Computed values

crystal; space group; method; remark; ΔEf [eV/atom]; measured
NbErO₂; R3̄m, rhombohedral; DFT-PBEsol; -; -2.3; -
MgSiN2; P-6m2; WC; doubtful: it includes the strain energy of another functional's geometry; 0.4; -
Al₄PAs₂Sb; Pmm2, orthorhombic; PBE+D4; doubtful: it includes the strain energy of another functional's geometry; -0.3; -
cinnabar-type HgTe; -; WC; -; -0.1; HgTe (F-43m): formation enthalpy = -7.6 kcal/mol (298 K)
PtCuSr; Imma, orthorhombic; DFT-PBEsol; -; -0.5; -
AlScN₂; R3̄m, rhombohedral; DFT-PBEsol; doubtful: it includes the strain energy of another functional's geometry; -1.7; -
Ag2Mn3NbO8; C2/m; PBE+U; -; -1.8; -
TiVGe₂; Cmmm, orthorhombic; PET-OMAD-S (machine-learned potential); -; -0.3; -
Cd₂SSe; P4̄m2, tetragonal; DFT-PBE; -; -0.6; -
Ni₂GeSi; Pmc2₁, orthorhombic; WC; doubtful: it includes the strain energy of another functional's geometry; -0.4; -
HfSrSi₃O₉; P6̄c2, hexagonal; DFT-r2SCAN; -; -3.3; -
AlNiTiCo; Pmmm, orthorhombic; DFT-PBE; doubtful: it includes the strain energy of another functional's geometry; -0.5; -